Q: What does HISS give for C on Si's site with added H near the interface of nitrided SiO2 on the polar faces of 4H-SiC (3.2 Å into the 4H-SiC from interface 1, the Si face, (0001), of 4H-SiC against nitrided SiO2) (remark: one site in one model; the passivant doesn't stay bonded at the defect; not checked against measurements)?
A: The reaction energy ΔE for passivation with H2 molecules as the atom reservoir (ΔE < 0 if exothermic, E_F at midgap in 4H-SiC) is -0.63 eV.